Computed values

Q: What does HSE give for Cu2Ca2PAs (P-6m2) (uniaxial strain ε = -1.6% along [1-100])?
A: The energy relative to the unstrained cell is 2.538 meV/atom and the uniaxial stress, positive in tension is -2.648 GPa.

Q: What does GGA-PBEsol give for Au6In intermetallic (P4/mmm) (remark: without LO-TO splitting)?
A: The highest zone-center phonon is 153 cm⁻¹.

Q: What does PET-OMat-S (machine-learned potential) give for double perovskite TaAlSr2O6 (uniaxial strain ε = +2.4% along [001]) (remark: without LO-TO splitting)?
A: The highest zone-center phonon is 827 cm⁻¹.

Q: What does r2SCANh give for mercury selenide (HgSe) (Pnma) (-2.25% equibiaxial strain in (100), other strain components zero)?
A: The calculated smallest direct gap is 0.848 eV.
Experiment gives unstrained HgSe (F-43m) a band gap of 0.0 eV (zero-gap material).

Task: estimate the r²SCAN result for NbTaAsP3 (P1).
Answer: volume 16.6 Å³ per atom

Q: What does r²SCAN give for Ti4Mo3Cu intermetallic (Pmmm)?
A: The density of states within about 0.2 eV of the Fermi level is 1.029 states/eV per atom.

Task: estimate the B1WC result for gadolinium thallium sulfide (GdTlS2) (R-3m).
Answer: magnetic moment 1.75 μB per atom

Task: estimate the LAK result for GeSnO3 (R-3).
Answer: calculated band gap 3.24 eV